[scalar-relativistic r²SCAN] neutral V atom interacting with a neutral Kr atom in vacuum, most stable electronic state found: energy of the highest occupied orbital at an internuclear distance of 0.6 Å = -3.15 eV, energy of the highest occupied orbital at an internuclear distance of 0.7 Å = -4.34 eV, energy of the highest occupied orbital at an internuclear distance of 0.8 Å = -4.25 eV, energy of the highest occupied orbital at an internuclear distance of 0.9 Å = -4.72 eV, energy of the highest occupied orbital at an internuclear distance of 1 Å = -4.37 eV, energy of the highest occupied orbital at an internuclear distance of 1.1 Å = -4.40 eV
[r²SCAN+rVV10] vacuum-separated ZrO2 (101) slab containing 5 cation planes and constructed from the tetragonal structure (space group P42/nmc), top and bottom surfaces each with 1 H2O added per 45 Å², Miller indices of the 3.6 × 3.6 × 5.2 Å cell (remark: not checked against measurements): interlayer separation Δz between cation planes 1 and 2 (plane 1 at the surface, two-face average) = 2.944 angstrom, interlayer separation Δz between cation planes 2 and 3 (plane 1 at the surface, two-face average) = 2.958 angstrom
[ωB97M-V//PBE0-D3(BJ) in PySCF] gas-phase reaction WOI3 → WI3 + O (remark: not checked against measurements): enthalpy change for the reaction at 298 K = 653.7 kJ mol⁻¹
[RPBE on r²SCAN geometries] α-quartz SiO2(0001) with 9.7 F per nm², recoil ejection of SiF2 from the surface, kick along the outward normal to the group SiF2 as a whole, which has 2 Si-O bonds to the surface and whose Si lies 1.29 Å below the highest atom, 1.44 nm² cell at 0 K (remark: not checked against measurements): energy required to fully detach neutral SiF2 without re-optimisation of either fragment = 9.26 eV